First-principles data

r2SCAN+U, at 300 K with vibrations gives NiMo₂O₇ (space group R3̄, rhombohedral) a volume at 300 K with vibrations by r2SCAN+U of 18.25 Å³ per atom.
r2SCAN+U+rVV10, at 300 K with vibrations predicts that Rb₂NiMnCl₆ (space group P4/mmm, tetragonal) has a volume at 300 K with vibrations by r2SCAN+U of 24.43 Å³ per atom.